GaAs (F-43m), O on As's site at the As core of the 30° Shockley partial, Burgers vector 1/6⟨112⟩, line along ⟨110⟩, glide plane (111), core structure: glide set, with its core atoms paired along the line, one defect per 16.0 Å of line by DFT-r2SCAN (remark: not checked against measurements) => bulk defect level (+1/-1) above E_v 0.71 eV